Simulation summary

As measured, CdSe (P63mc) has a band gap of 1.74 eV (300 K). Within r²SCAN+D3(BJ)-ATM, CdSe [Pmmn] is found to have a theoretical minimum direct band gap of 1.139 eV. NbCu intermetallic [Pmmn] was studied in r²SCAN, where its bulk resistivity at room temperature equals 30.6 μΩ-cm. BiSb3 [R-3m] was studied in r²SCAN (remark: without LO-TO splitting), where its ω_max(Γ) equals 154 cm-1. Within LDA, Rb2Ra2SO2 [C2/m] is found to have an enthalpy of formation of -1.88 eV/atom.